Simulation summary

reduced-density amorphous InGaZnO4 (ρ = 5.24 g cm⁻³), Zn atom (neighbours O at 1.89, 1.95, 1.95 and 2.27 Å; nearest metal Ga at 2.85 Å), defect-free, melt-quenched sample 7
functional: HSE06 ΔSCF on r²SCAN geometries
remark: not checked against measurements; a learned potential made the glass
Zn 2p BE shift vs. mean Zn BE of the defect-free film: 0.65 eV